## amorphous In-Ga-Zn-O (In:Ga:Zn = 3:2:1), O atom (bonded to 2 In and 1 Ga; 1.76 Å from the defect) at interstitial H (charge -1; as a hydroxyl; nearest metals In at 2.6 Å, In at 2.7 Å, In at 2.9 Å, In at 2.9 Å and Ga at 3.2 Å)
DFT-r2SCAN results
remark: not checked against measurements; a learned potential made the glass; it may ionize in a larger cell; metals trap two of the electrons, and in HSE06 such forms are almost never as stable as charge +1; without the cell's charged background, about 0.2 eV higher per unit of positive charge; with the core hole its sign may differ
ΔE_B(O 1s, initial state) with respect to the pristine-film O average: 0.56 eV
initial-state O 1s core-level binding energy shift relative to the same atom in the defect-free structure: 0.02 eV

## α-quartz SiO2 in P3221, N on O's site next to interstitial F, charge +1, spin 1/2, about C1 symmetry, nucleus: O with 2 Si at 1.58 to 1.64 Å, 2.68 Å from the atom with the most spin
DFT-HSE06 results
¹⁷O principal hyperfine coupling constant (smallest in magnitude): 1.47 MHz
¹⁷O principal hyperfine coupling constant (middle by magnitude): 1.65 MHz
principal component of A(¹⁷O) with the largest absolute value: -10.4 MHz
core-polarisation term of the isotropic ¹⁷O HFCC: 3.05 MHz

## single Mg atom on freestanding pristine monolayer 1T-HfSe2
RPBE on r²SCAN+rVV10 geometries results
remark: the same calculation in r2SCAN+rVV10 missed its lab check; may not be converged
E_ads at the most favorable site, referenced to the isolated atom, positive for binding: 0.79 eV
E_TS (through-sheet penetration, free atom = 0): 1.81 eV

## near-interface C dangling bond (top-layer C_Si, three C–C back bonds) in model 4 of polar-face 4H-SiC/SiO2, 0.9 Å into the 4H-SiC from interface 1, the Si face, (0001), of 4H-SiC against SiO2, total charge 0, reaction: C-H → bare C + H on a nearby anion
HISS + transition-state theory with a kT/h prefactor results
remark: one path at one site in one model; the same calculation in HSE06 missed its lab check
log10 of the forward rate constant (s⁻¹) from the ZPE-corrected barrier at 125 °C: -41.0
log10 of the forward rate constant (s⁻¹) from the ZPE-corrected barrier at 400 °C: -18.7

## gas-phase dissociative electron attachment e⁻ + AcOEt → CH3C(O)OCH2⁻ + CH3, parent molecule: ethyl acetate
PBE0-D3(BJ)//ωB97X-D3(BJ) results
remark: not checked against measurements
thermochemical onset at 0 K: 3.29 eV

## IrO2(ads) → IrO(ads) + O(ads) on the Ir(111) surface
rev-vdW-DF2 results
remark: this method puts whole depositions too far uphill
ΔE_r (each adsorbed species calculated separately): -0.39 eV

## RhOCp adsorbed on Rh(111)
rev-vdW-DF2 results
minimum Rh-Rh bond length between adsorbate and surface: 2.56 Å
shortest O–Rh bond length between adsorbate and surface: 2.00 Å
r_max(Rh–C), adsorbate-internal bonds: 2.25 Å
longest C-C bond length in the adsorbate: 1.44 Å
intra-adsorbate Rh–O bond length: 2.02 Å

## amorphous In-Ga mixed oxide with a molar In-to-Ga ratio of 1:2, O atom (bonded to 2 In and 2 Ga; 3.31 Å from the defect) at interstitial H (charge -1; as a hydroxyl; nearest metals Ga at 2.3 Å, Ga at 2.5 Å, In at 2.7 Å, Ga at 2.9 Å and In at 3.1 Å)
LAK on r²SCAN geometries results
remark: such values missed their lab check; a learned potential made the glass; metals trap two of the electrons, and in HSE06 such forms are almost never as stable as charge +1
C_Q(¹⁷O): -2.92 MHz

## pristine W(110), reaction AlMe3 → AlMe2* + Me* (AlMe3 = trimethylaluminium) at a full inhibitor layer of bis(dimethylamino)dimethylsilane (bound by SiMe2(NMe2)2 → SiC4H12N* + C2H6N*; 1.3 per nm²), 1.48 nm² cell, gas at 10 Pa
transition-state theory on rev-vdW-DF2//r²SCAN+rVV10 results
remark: not checked against measurements; from a constrained structure, not a true saddle; the top may be a constrained point on the way into the layer; with estimated vibrations
lg(k/s⁻¹) for the reaction starting from the adsorbed state, 250 °C: 7.0

## the gas-phase dissociation MnBr(CO)3 → MnBr(CO)2 + CO
ωB97M-V//ωB97X-D3(BJ) results
remark: not checked against measurements
bond dissociation energy at 0 K: 0.55 eV

## β-Si3N4(0001) with 6.0 NH2 and 6.0 NH per nm², C atom (in C2H5Zn; bonded to 2 H, C and Zn) of the adsorbed product of the step N-H* + ZnEt2 → N-ZnEt* + C2H6, coverage 0.67 per nm²
PBEsol ΔSCF on r²SCAN+rVV10 geometries results
remark: its lab check passed, but had no case like this; the product may have lower forms
C 1s XPS peak position on a binding-energy scale zeroed at the adsorbate-free surface's vacuum level and calibrated with one measured line: 287.60 eV

## SiCl2F2_ad → SiClF2_ad + Cl_ad on TiSi2(021) (C49 phase, Si termination, axes b > c > a)
harmonic transition-state theory on RPBE//rev-vdW-DF2 results
remark: the saddle is mainly another motion than the bond's breaking; the reactant is unbound in this method, so this means little
log10 of the forward rate coefficient in s⁻¹ at 200 °C: 3.2
log10 of the forward rate coefficient in s⁻¹ at 300 °C: 4.7
log10 of the forward rate coefficient in s⁻¹ at 400 °C: 5.8

## first transition state in the aqueous oxidation of the Si-Si bond of Si(SiH3)2(OH)-SiH3 (a cluster model of silicon) by HO2⁻, 4 further explicit waters, etchant at 1 mol/L, multistep oxidation; at this point: Si-O forms
B3LYP-D4/C-PCM results
silicon–silicon separation along the bond to the leaving group: 2.351 Å
imaginary-mode frequency ν_i (magnitude): 92 cm-1
bond-forming Si–O distance: 2.329 Å
bond angle between the attacking and departing groups: 81 deg

## aqueous species Cd(CH2N5)(H2O)5⁺, distorted octahedral, singlet, ligand bound by 1 ring N; ligand, in any protonation state: 5-aminotetrazolate
ωB97M-V/SMD//B3LYP-D4 with no outer waters results
energy of the highest occupied molecular orbital: -9.126 eV
LUMO energy (may be a diffuse state): 0.364 eV
continuum solvation free energy ΔG_solv: -447.4 kJ/mol
μ about the COM: 23.91 D

## orthorhombic hafnium zirconium oxide (HfZrO4) in Cmmm, Hf-site Si, with the pure elements as reservoirs
DFT-HSE06 results
remark: a hybrid suits this metal reservoir poorly; not checked against measurements
defect formation energy at mid-gap: 4.52 eV
energetically most favorable charge state, Fermi level halfway between VBM and CBM: 0.00 e
defect formation energy of the 0 charge state for E_F at the valence band edge: 4.52 eV
defect formation energy of the -2 charge state for E_F at the valence band edge: 14.47 eV

## β-Ga2O3 (C2/m) with 8.33% Ce occupancy of the Ga sublattice (N_Ce = 3.2×10²¹ cm⁻³), periodic array of neutral dopants, site beside 6 O, at the undoped r2SCAN lattice, no spin-orbit coupling
HSE06 on r²SCAN geometries results
remark: not checked against measurements
ratio of doped to pristine conduction band velocity where E_F would lie with one electron per dopant, corrected for the array's zone folding: 1
Bloch spectral weight of the unfolded CB where E_F would lie if each dopant donated one electron: 83 %
Ce character of the conduction band at the Fermi level corresponding to one electron per dopant: 1.6 %
fraction of the conduction band on the replaced host atom prior to doping, at the filling level for one electron per dopant: 4.1 %